Simulation summary

crystal, space group, system, method, cell volume per atom [A^3/atom]
Sr2HfSnO6, P4/mmm, -, LDA, 13
MnW, "Cmm2, orthorhombic", -, PET-OMat-S (machine-learned potential), 14
ordered Hf0.5Zr0.5Cl4, "P2, monoclinic", at a pressure of 4 GPa, vdW-DF-cx, 22
Ga2InPAs2, "P3m1, trigonal", under uniaxial strain of +1% in the [11-20] direction, GFN1-xTB (tight binding), 24